First-principles data

Crystal, Space group, System, Theory, Remark, Formation energy from competing phases (BEEF-vdW) [meV/atom]
ReO3-type CaHfF₆, -, compare: mixture, BEEF-vdW against the same mixture, -, -62
CsRh₄Zn₂P₂, "P4/mmm, #123", compare: mixture, BEEF-vdW against the same mixture, -, 30
TiWC₂, "P6₃/mmc, #194", compare: mixture, BEEF-vdW against the same mixture, -, -7
CrV2O7, P-1, compare: mixture, BEEF-vdW against the same mixture, relaxed again into space group R-3, 21
ZrOs2Si2, I4/mmm, compare: mixture, BEEF-vdW against the same mixture, -, 69
Na3LiGe2O6, C2/m, compare: mixture, BEEF-vdW against the same mixture, -, 70
Cs2AcSe2, R-3m, compare: mixture, BEEF-vdW against the same mixture, -, 35
Be₂SiON₂, "I4̄m2, #119", compare: mixture, BEEF-vdW against the same mixture, -, 26